First-principles data

r²SCAN+rVV10 gives zinc blende GaSb a normalized first moment of the occupied Sb 5p projected density of states about the VBM of -3.07 eV.